DFT results

Co₂Fe (space group P3̄m1) by phonons alone in PBEsol, with the spins held in order, at 300 K -> electron-phonon resistivity ρe-ph at room temperature 6.08 μΩ-cm, phonon-limited electron MFP at room temperature 28.9 nm
Ge₂LaMn₂ (space group I4/mmm) by phonons alone in PBEsol, with the spins held in order, at 300 K (remark: relaxed again to a volume 9% smaller than its try's) -> electron-phonon resistivity ρe-ph at room temperature 201.14 μΩ-cm, phonon-limited electron MFP at room temperature 1.7 nm
Al₅RhY (space group P4/mmm), spin-orbit: if heavy by phonons alone in r2SCAN, at 300 K -> electron-phonon resistivity ρe-ph at room temperature 11.31 μΩ-cm, electron mean free path λ at room temperature (r2SCAN, with any SOC correction) 15.7 nm
WMn2B4 (space group Immm) by phonons alone in PBEsol, with the spins held in order, at 300 K -> electron-phonon resistivity ρe-ph at room temperature 12.27 μΩ-cm, phonon-limited electron MFP at room temperature 15.5 nm